First-principles data

Au2 Ca3 in #148
functional: GGA-PBE
net magnetization: 0.00 μB per atom

Li2PdBi in F-43m
functional: r2SCAN+rVV10
net magnetization: 0.00 μB per atom

P1 Ta1 in #109
functional: r2SCAN+rVV10
net magnetization: 0.00 μB per atom

Be4TeSe3 in R3m
functional: vdW-DF-cx
net magnetization: 0.00 μB per atom

Cs2LiScBr6 in P-6m2
functional: r2SCAN+rVV10
net magnetization: 0.00 μB per atom

Ba1 Be2 Se3 in #63
functional: r2SCAN+rVV10
net magnetization: 0.00 μB per atom

Ac1 Ni2 Si4 Tb1 in #38
functional: r²SCAN
remark: 4f moments left out
net magnetization: 0.00 μB per atom

Ag1 Lu1 Te2 in #113
functional: r2SCAN+rVV10
net magnetization: 0.00 μB per atom

BaCuN in Cmcm
functional: r2SCAN+rVV10
net magnetization: 0.00 μB per atom

Ir2 Mg1 Sb2 Ti1 in #122
functional: r²SCAN
net magnetization: 0.00 μB per atom

Au3 P1 S4 in #31
functional: GGA-PBE
net magnetization: 0.00 μB per atom

F6 Pd1 Rb2 in #225
functional: r²SCAN
net magnetization: 0.00 μB per atom